At the PET-OMat-S (machine-learned potential) level, Au2CuSn [P4/mmm] shows an elastic stiffness c11 of 118.2 GPa, an elastic stiffness c12 of 82.80 GPa, an elastic stiffness c13 of 90.33 GPa, an elastic stiffness c33 of 116.8 GPa and an elastic stiffness c44 of 5.64 GPa.

At the SevenNet-0 (machine-learned potential) level, As3BN4 [P-43m] shows an elastic stiffness c11 of 110.2 GPa, an elastic stiffness c12 of 60.14 GPa and an elastic stiffness c44 of -7.35 GPa.

At the rVV10 level, Cu2CrBr6 [R-3] (remark: doubtful: the cell is unstable against strain in DFT) shows an elastic stiffness c11 of -161.2 GPa, an elastic stiffness c12 of 252.2 GPa, an elastic stiffness c13 of 13.53 GPa, an elastic stiffness c33 of 30.37 GPa and an elastic stiffness c44 of -18.38 GPa.

According to PET-OMAD-S (machine-learned potential), In4AlN2As3 [R3m] has an elastic stiffness c11 of 39.74 GPa, an elastic stiffness c12 of 107.4 GPa, an elastic stiffness c13 of 52.31 GPa, an elastic stiffness c33 of 155.1 GPa and an elastic stiffness c44 of 21.30 GPa.